Computed values

compound	symmetry	case	functional	remark	result
ZnAl2GeN4	I-42m	-	r2SCAN	-	distance to the convex hull 9 meV per atom; cohesive energy Ec 4.94 eV/atom; ρ 4.74 g/cm³
La4Cu6MnS10	P-1	(001) surface, ending in half a plane of S over Cu, from the bulk band edges	r2SCAN	-	ionization energy 5.16 eV
MgSn5Te6	C2/m	missing Sn atom, Wyckoff site 4h, x = 0, y = 0.17, z = 0.5	HSE06	-	E(-/0) - E_VBM 0.00 eV; E_CBM - E(-/0) 0.38 eV; E(2-/-) - E_VBM 0.00 eV; E_CBM - E(2-/-) 0.38 eV
Ni2Mn3O8 (31-1) surface	C2/m	outermost layer O, subsurface MnO2	r2SCAN+U	-	sphere-integrated magnetic moment of the topmost manganese atoms 2.52 μB; sphere-integrated magnetic moment of the topmost nickel atoms 1.63 μB
YPtZn (100) surface	Pnma	outermost layer Y, subsurface Zn	r2SCAN	-	direction-averaged surface stress (tensile positive) 1.2 N/m
WTeSe	P63/mmc	disordered solid solution	HSE06	-	calculated energy gap 1.41 eV
YSi3N5	P212121	interstitial Si	r2SCAN with HSE06 band edges	-	ZPL position for electron capture by a center of charge +2 2.63 eV; relaxation energy E_rel (electron capture, initial charge +2) 0.93 eV; average phonon energy for electron capture in charge state +2 67 meV; lower-bound Huang-Rhys factor for capture of an electron by the defect with charge +2 13.8; classical barrier for electron capture by multiphonon emission at a center of charge +2 0.78 eV; luminescence band maximum for radiative capture of an electron by the defect with charge +2 1.70 eV
SrAuAl2 (001) surface	Cmcm	outermost layer Al, subsurface SrAu	r2SCAN	-	E_surf 1.07 J/m^2
zinc blende Ge0.5Si0.5	-	Ni atom occupying a Si lattice site, at the defect's most favorable μ limit	r2SCAN with HSE06 band edges	further charges may be stable	formation energy at the VBM for charge state 0 2.48 eV; formation energy at the VBM for charge state -1 3.07 eV; formation energy at the VBM for charge state -2 4.14 eV; formation energy at the VBM for charge state -3 5.57 eV
GdCu2O4 (111) surface	C2/c	outermost layer Cu, subsurface O, from the bulk band edges	r2SCAN	-	electron affinity (EA) 4.33 eV
ordered MgTe0.2Se0.8 (100) surface	I-4m2	outermost layer Mg5TeSe4, subsurface Mg5TeSe4	r2SCAN+rVV10	-	E_surf 0.58 J/m^2
Be2SnSiP4 (110) surface	I-4	outermost layer P, subsurface BeSi, from the bulk band edges	r2SCAN	-	electron affinity (EA) 4.51 eV